Simulation summary

Crystal & Symmetry & System & Theory & Remark & Result \\
\hline
one N atom on free-standing monolayer 1H-MoS2 with O in place of one S of the upper face & - & where it lands from above & r2SCAN+rVV10 & - & max. harmonic vib. freq. of the guest (frozen host) 840 cm⁻¹; guest harmonic frequency ω (mode 2 in descending order, sheet held rigid) 196 cm⁻¹; harmonic vib. freq. of the guest (3rd highest, fixed host) 142 cm⁻¹ \\
amorphous oxide with a metal composition of In:Ga:Zn = 3:2:1 & - & O atom (of a hydroxyl; neighbours Zn at 2.03 Å (which has 4 O), In at 2.23 Å (5 O), In at 2.24 Å (6 O); H at 0.969 Å; 0.97 Å from the defect) at interstitial H (charge +1; as a hydroxyl; nearest metals Zn at 2.3 Å, In at 2.4 Å, In at 2.6 Å, In at 2.7 Å and In at 3.5 Å), 1 eV broadening, energy scale calibrated to ZnO's measured peak & r2SCAN with half a core hole & such values missed their lab check; a learned potential made the glass & rising-edge energy at 0.25 Mb in the O K-edge absorption spectrum 533.28 eV; centroid energy of the O K-edge absorption spectrum between 528 and 548 eV 539.96 eV; location of the 1st of 4 maxima in the O K-edge absorption cross-section 534.7 eV; energy of the 2nd of 4 maxima in the oxygen K-edge X-ray absorption spectrum 536.6 eV; energy of the 3rd of 4 peaks in the O K-edge XAS spectrum 539.6 eV; O K-edge XANES peak energy (peak 4 of 4) 541.7 eV \\
aqueous cleavage of the Si-O bond of Si(OH)3-OSO2OH (a cluster model of SiO2 in sulfuric acid) by water (helped by NH3) & - & 3 further explicit waters, etchant at 1 mol/L, an alternative to the lowest path found, associative path & r2SCAN-D4/SMD//B3LYP-D4 & this method missed its lab check & ΔG‡ at 25 °C (maximum rise in G from the reactants or any prior minimum) 35.1 kJ/mol \\
the transition state of the gas-phase oxidative addition Rh(EtCp)(CO) + CH4 → RhH(EtCp)(CH3)(CO) & - & singlet path, step 2 of 2 & ωB97X-D3(BJ) & - & C–H separation for the bond that undergoes scission in the reaction 1.48 Å; Mayer bond index of the C-H bond that the reaction cleaves 0.37; Rh–C separation for the bond created by the reaction 2.17 Å; Mayer bond order of the Rh–C bond formed in the reaction 0.66; Rh–H separation for the bond created by the reaction 1.57 Å; Mayer bond order of the Rh–H bond formed in the reaction 0.62 \\
atomic F adlayer on Al-terminated NiAl(100) & - & 1.0 nm² cell & optB88-vdW//rev-vdW-DF2 & not checked against measurements; may be far too high, as forms that rebuild the surface were set aside & ΔE_f per adsorbate at 20.1 nm^-2 vs. F2(g), mean -4.44 eV \\
amorphous In-Zn oxide (In:Zn = 2:1) & - & Zn atom (bonded to 4 O; 3.10 Å from the defect) at interstitial H (charge -1; as H on metal; nearest metals In at 1.8 Å, In at 2.1 Å, In at 2.4 Å, Zn at 3.0 Å and Zn at 3.1 Å) & r2SCAN & not checked against measurements; a learned potential made the glass; usually not the lowest form at this charge; without the cell's charged background, about 0.2 eV higher per unit of positive charge; with the core hole its sign may differ & Zn 1s BE shift (initial state only) vs. mean Zn BE of the defect-free film 0.15 eV; initial-state Zn 1s core-level binding energy shift relative to the same atom in the defect-free structure -0.13 eV \\
amorphous In-Ga mixed oxide with a molar In-to-Ga ratio of 1:2 & - & O atom (neighbours Ga at 1.84 Å (which has 4 O), Ga at 1.91 Å (4 O), Ga at 1.94 Å (3 O); 2.43 Å from the defect) at an O vacancy (charge 0; the missing O was bonded to 2 In and 1 Ga; nearest metals Ga at 1.4 Å, In at 2.1 Å, In at 2.5 Å, Ga at 2.9 Å and Ga at 3.3 Å) & r2SCAN & not checked against measurements; a learned potential made the glass; with the core hole its sign may differ & O 1s BE shift (initial state only) vs. mean O BE of the defect-free film 0.32 eV; initial-state O 1s core-level binding energy shift relative to the same atom in the defect-free structure 0.60 eV \\
amorphous oxide with a metal composition of In:Ga:Zn = 1:4:1 & - & O atom (bonded to 2 Ga and 1 Zn; 3.20 Å from the defect) at an O vacancy holding one H (charge +1; as H on metal; the missing O was bonded to 1 In, 2 Ga and 1 Zn; nearest metals Ga at 1.8 Å, Zn at 2.1 Å, Ga at 2.3 Å, In at 2.4 Å and Ga at 3.5 Å) & HSE06 on r2SCAN geometries & such values missed their lab check; a learned potential made the glass & C_Q(¹⁷O) 4.41 MHz \\
ordered Mg0.25Zn0.75Se & P-43m & Re on the Mg site (Re_{Mg}), an ordered alloy & HSE06 & - & lowest stable defect charge state 0.00 e \\
CH3 adsorbed on Mo(110) precovered with 2.3 acac per nm² & - & 1.75 nm² cell, acac: acetylacetonate & rev-vdW-DF2 & the layer has a lower arrangement that the search missed & net adsorbate charge (Bader partitioning of the electron density) -0.53 e; ΔΦ (after minus before adsorption) -0.13 eV; wavenumber of the stiffest harmonic adsorbate mode 2803 cm⁻¹ \\
HF-assisted aqueous H2O2 oxidation of Si-H in the Si(SiH3)2(OH)-H model cluster of silicon & - & 3 further explicit waters, etchant at 1 mol/L, its parts already together, multistep oxidation & r2SCAN-D4/SMD//B3LYP-D4 & this method missed its lab check; the change with temperature is unreliable & log10 k (Eyring, per bond, k in s⁻¹, 80 °C, 1 M preassociated etchant) 2.0 \\
one O2 molecule on free-standing graphene with a divacancy & - & in its physisorption well & RPBE-D3(0) on r2SCAN+rVV10 geometries & the molecule can also react with the sheet & total magnetization 2 Bohr magnetons \\
hydroxylated α-Al2O3(0001), with 15.3 bridging OH per nm² & - & band of the umbrella of CH3 bonded to Si (2 modes per cell) at the reacting site before the step O-H* + O-SiMe2(NMe2)* → (O)2SiMe2* + HNMe2 (earlier: SiMe2(NMe2)2 binds at O-H and loses NMe2 as HNMe2), 1.4 nm² cell & PBEsol & not checked against measurements; rough, from few k-points & infrared band strength per cell, summed over the two in-plane axes 44 km/mol \\
amorphous Ga-Zn mixed oxide with a molar Ga-to-Zn ratio of 1:1 & - & Zn atom (bonded to 4 O and 1 H; to 4 O without the defect; 1.79 Å from the defect) at an O vacancy holding one H (charge +1; as H on metal; the missing O was bonded to 1 Ga and 3 Zn; nearest metals Zn at 2.0 Å, Zn at 2.0 Å, Ga at 2.1 Å, Zn at 2.1 Å and Ga at 3.2 Å) & LAK on r2SCAN geometries & such values missed their lab check; a learned potential made the glass & zinc-67 quadrupolar coupling C_Q -16.5 MHz \\
a-HfO2 functionalized with OH at 6.7 groups/nm² & - & C atom (in C4H12HfN2; bonded to 3 H and N; one of 4 alike) of the adsorbed product of the step O-H* + O-Hf(NMe2)3* → (O)2Hf(NMe2)2* + HNMe2 (earlier: Hf(NMe2)4 binds at O-H and loses NMe2 as HNMe2), coverage 0.84 per nm² & PBEsol ΔSCF on r2SCAN+rVV10 geometries & its lab check passed, but had no case like this; one small patch, and a learned potential made the glass; the product may have lower forms & E_B(C 1s) (adsorbate-free surface E_vac = 0, calibrated to one experimental line) 289.56 eV \\
rutile TiO2 & P42/mnm & Ni on Ti's site, net spin 1 μB at charge -1 and 2 μB at charge -2 & DD-r2SCAN & depends on the cell's size; such values missed their lab check & vertical emission energy for radiative electron capture at charge state -1 1.47 eV \\